Calculated properties

At the r2SCAN+rVV10 level, K<sub>2</sub>Ga<sub>2</sub>As<sub>2</sub>O<sub>7</sub> (space group P-31c) shows a theoretical energy gap of 4.39 eV.

At the r2SCAN+D4 level, metatitanic acid (TiO(OH)<sub>2</sub>) (space group Amm2) shows a theoretical energy gap of 3.01 eV.

According to r2SCAN+rVV10, Ta<sub>3</sub>SeS<sub>5</sub> (space group P31m) has an E<sub>f</sub> of -1.14 eV/atom.

At the r2SCAN level, Li2ZnH (space group R-3m) shows a D<sub>calc</sub> of 2.94 g/cm^3, an E<sub>coh</sub> per atom of 1.98 eV/atom and an electronic DOS g(E<sub>F</sub>) of 0.192 per eV per atom.

At the r2SCAN level, In<sub>7</sub>GeIrO<sub>8</sub> (space group F-43m) shows a lattice thermal conductivity anisotropy ratio κ<sub>max</sub>/κ<sub>min</sub> at 300 K (BTE, r2SCAN) of 1.00, a lattice contribution to the thermal conductivity along the least conducting axis at 300 K, calculated by solving the BTE with the r²SCAN functional of 5.56 W/(m K), a r2SCAN average phonon linewidth-to-frequency ratio at 300 K of 3.5 %, a lattice contribution to the thermal conductivity at 300 K, maximized over direction (Boltzmann equation, r2SCAN functional) of 5.56 W/(m K), a MFP below which phonons contribute 50% of κ<sub>lat</sub> at 300 K (r²SCAN, BTE) of 73.2 nm and an average LTC at 300 K excluding isotope scattering, from r2SCAN Boltzmann transport calculations of 5.56 W/(m K).

According to r2SCAN, Na<sub>3</sub>HO (space group R3c) has a magnetization M of 0.00 μ_B/atom.

According to r2SCAN+D4, from the Fermi surface, RhGa3 (space group Cmcm) has an average plasma frequency of 4.39 eV.

At the HSE06+D3 level, Cd<sub>5</sub>Zr<sub>2</sub>S<sub>4</sub>Cl<sub>10</sub> (space group P2) shows an E<sub>f</sub> of -1.42 eV/atom.

According to isotropic Eliashberg theory in r2SCAN, Y<sub>3</sub>Al<sub>2</sub>Si<sub>4</sub> (space group P-6m2) has a superconducting transition temperature from isotropic Eliashberg theory of 3.6 K.

At the r2SCAN+rVV10 level, Ca5Hg3O4Br8 (space group Pm) shows a magnetization M of 0.00 μ_B/atom.

According to HSE06, PtRhSBr<sub>5</sub> (space group P-1) has a theoretical direct band gap of 1.85 eV.

At the r2SCAN+rVV10, from the Fermi surface level, SrCaGa<sub>6</sub> (space group Pmm2) shows an average plasma frequency of 3.85 eV.

At the PBE level, Lu<sub>3</sub>Mg<sub>3</sub>RhPd<sub>2</sub> (space group P-62m) shows an E<sub>f</sub> of -0.65 eV/atom.

At the r2SCAN level, Mg<sub>2</sub>Hg<sub>2</sub>In (space group I4mm) shows a theoretical energy gap of 0.00 eV.

At the PBE level, NaLi<sub>4</sub> (space group I4/m) shows a volume per atom of 23.5 Å3/atom.

According to r2SCAN, Cs<sub>2</sub>Bi<sub>2</sub>Re<sub>2</sub>O<sub>11</sub> (space group P3) has a theoretical direct band gap of 2.98 eV.

At the r2SCAN level, CdBeSiO<sub>4</sub> (space group I-4) shows an E<sub>f</sub> of -2.54 eV/atom.

According to r2SCAN+rVV10, AgHg<sub>2</sub>AsI<sub>2</sub> (space group I-42d) has an E<sub>f</sub> of -0.19 eV/atom.

According to r2SCAN+rVV10, fcc gallium has a magnetization M of 0.00 μ_B/atom.

According to r2SCAN, LuPd2Au (space group I-4m2) has a r2SCAN square-wire resistivity ρ (w = 8 nm, T = 300 K) of 18.5 uOhm cm.

According to r2SCAN+rVV10, Sn<sub>2</sub>SeBr<sub>2</sub> (space group C2/m) has an E<sub>f</sub> of -0.65 eV/atom.

According to r2SCAN, LuMgCo<sub>2</sub>B<sub>8</sub> (space group Amm2) has a G-modulus of 168.2 GPa and a Young's modulus E of 398 GPa.

At the r2SCAN level, Li8Y (space group I4/mmm) (remark: the magnetic order is undecided) shows a maximum magnetic moment on an individual atom of 0.20 Bohr magnetons, a saturation magnetization of 0.00 T, a magnitude of the spin polarization at the Fermi level of 0.0 % and a magnetic energy difference ΔE = E<sub>other</sub> − E<sub>FM</sub> (lowest-energy other order) of -3 meV per magnetic atom.

At the HSE06 level, Ba<sub>2</sub>HfS<sub>4</sub> (space group I4/mmm) shows a theoretical direct band gap of 1.78 eV.